Simulation summary

Compound & Symmetry & Case & Functional & Remark & Result \\
\hline
Hg$_3$Ag & P$\bar{6}$m2 & - & LDA & - & bulk modulus 79 GPa \\
Al$_{12}$Be$_{12}$Li$_5$ & I$\bar{4}$3m & wavelength: 1240, thickness: 10 & r2SCAN, for the best-conducting or the mean polarisation & above a zero of ε1 at 0.67 eV that is too damped to count & lowest plasmon energy ħω_p (highest-conductivity or averaged polarization) 15.82 eV \\